Computed values

compound	symmetry	measured	theory	remark	total (electronic + ionic) dielectric constant
TiSiN2O	Cc	-	DFT (PBEsol)	-	9.0
ordered Hf0.25Ti0.25Zr0.5O2	C222	-	DFT (PBE)	-	24.7
Cs2AgGaF6	Fm-3m	-	DFT (PBE)	-	9.4
SnSiS2Se2	C2	-	DFT (PBEsol)	-	10.1
rocksalt ZnO	-	ZnO (P63mc): static permittivity = 9.26	DFT (PBEsol)	-	25.4
W2PN3	Cm	-	DFT (PBEsol)	doubtful	17.4
BSb	F-43m	-	DFT (PBEsol)	doubtful	12.0
TiSiC2	R3m	-	DFT (PBEsol)	-	20.0
ordered LuAl0.5Ga0.5O3	R3	-	DFT (PBE)	-	16.2
ordered AlAs0.25P0.25Sb0.5	Pm	-	DFT (PBE)	doubtful	12.7
ScAl2In3N6	Cm	-	DFT (PBEsol)	doubtful	11.6
ZnGeAsP	I212121	-	DFT (PBE)	doubtful	16.4